formula; space group; theory; theoretical smallest vertical gap minus fundamental gap at the TASK level [eV]
Al2BeSiO6; Pmna, no. 53; TASK; 0.00
CaTaSbO6; Pna21; TASK; 0.12
Hf2ZrOs3Ir3Al3; P3m1; TASK; 0.05
La2AlRhO6; P21/m; TASK; 0.00
2H delafossite CuYO2; -; TASK; 0.08
lutetium magnesium platinum oxide Lu2MgPtO6; P21/c, no. 14; TASK; 0.01
yttrium indium oxide YInO3; P63cm, no. 185; TASK; 0.24
Be2BPN4; I-42m, no. 121; TASK; 0.00
Ga2SrBaLi2N4; P21/c, no. 14; TASK; 0.17
lanthanum zinc oxide La2Zn2O5; Pnma, no. 62; TASK; 0.00
lithium scandium aluminum carbide Li3ScAl2C3; Imm2, no. 44; TASK; 0.07
TiAlAcSrO6; F-43m, no. 216; TASK; 0.00
AlCoGeO5; P-1, no. 2; TASK; 0.15
zinc-blende MgSe; -; TASK; 0.00
AlScBeZnO5; Pc, no. 7; TASK; 0.22
TiCaTeO6; Pna21, no. 33; TASK; 0.13